With revTPSS, we obtain for ScZr3Ge2 (P-4m2) a density of states within about 0.2 eV of the Fermi energy of 0.802 states/eV per atom.